Simulation summary

La8SiBi5 [I-4, no. 82], point defect Si_Bi^0 (site 2 of 2), 28-atom cell, chemical potentials of the pure elements; HSE06 (remark: doubtful: it includes the strain energy of another functional's geometry); E_f 0.9 eV
SrY4Se5 [R-3m], neutral Y vacancy (site 1 of 2), 30-atom cell, from the pure elements; PET-MAD-S 1.6 (machine-learned potential); E_f 0.8 eV
ordered NbAs0.125P0.875 [Amm2, no. 38], point defect Nb_i^0, 32-atom cell, chemical potentials of the pure elements; r2SCAN+SOC (remark: doubtful: it includes the strain energy of another functional's geometry); E_f 6.0 eV
strontium ruthenium phosphide (SrRu2P2) [I4/mmm, no. 139], point defect B_i^0, 25-atom cell, chemical potentials of the pure elements; r²SCAN; E_f 1.3 eV
Y-Rh-Ag-In compound Y3Rh2AgIn3 [P31m, no. 157], point defect V_In^0, 27-atom cell, chemical potentials of the pure elements; HSE06 (remark: doubtful: it includes the strain energy of another functional's geometry); E_f 1.1 eV
Ag7Al [P-1], neutral B interstitial, 24-atom cell, Ag-rich; rMS-RPBEl (remark: doubtful: it includes the strain energy of another functional's geometry); E_f 2.1 eV
YSc6InN8 [P4/mmm], neutral Sc vacancy (site 3 of 3), 32-atom cell, from the pure elements; PET-OMat-S (machine-learned potential); E_f 8.9 eV
V-Ni-Ga compound VNi14Ga [P4/mmm, no. 123], point defect H_i^0, 32-atom cell, chemical potentials of the pure elements; N12 (remark: doubtful: it includes the strain energy of another functional's geometry); E_f -0.2 eV
sodium cobalt oxide (Na4CoO4) [P-1, no. 2], point defect V_O^0 (site 3 of 4), 36-atom cell, chemical potentials of the pure elements; r²SCAN (remark: not the ground state); E_f 3.1 eV
ordered Ta0.5Nb0.5Mo [Pmmm, no. 47], point defect Ta_Mo^0 (next to 4 Mo and 4 Ta), 32-atom cell, chemical potentials of the pure elements; AM05 (remark: doubtful: it includes the strain energy of another functional's geometry); E_f 0.0 eV
Rh-Co-Ni-Al compound RhCo6Ni2Al3 [Fmmm, no. 69], point defect N_i^0, 36-atom cell, chemical potentials of the pure elements; r2SCAN+rVV10 (remark: doubtful: it includes the strain energy of another functional's geometry); E_f 0.1 eV
Ru-Rh compound Ru4Rh5 [I4/mmm, no. 139], point defect O_i^0, supercell of 27 atoms, under rhodium-rich conditions; HSE06 (remark: doubtful: it includes the strain energy of another functional's geometry); E_f 1.4 eV
LaZnPS [R-3m, no. 166], point defect Zn_La^0, 32-atom cell, chemical potentials of the pure elements; PBEsol; E_f 4.5 eV
zinc indium sulfide (Zn2In2S5), point defect V_Zn^0 (site 2 of 2) in a sheet, 36-atom cell, chemical potentials of the pure elements; r²SCAN; E_f 1.1 eV
sodium bismuth tantalum oxide (NaBi2TaO6) [R3, no. 146], point defect V_Ta^0, 40-atom cell, chemical potentials of the pure elements; MACE-MPA-0 (machine-learned potential); E_f 12.2 eV
magnesium silver zinc selenide (MgAgZn2Se4) [I-42m, no. 121], point defect Ag_Mg^0, 32-atom cell, chemical potentials of the pure elements; r²SCAN; E_f 2.8 eV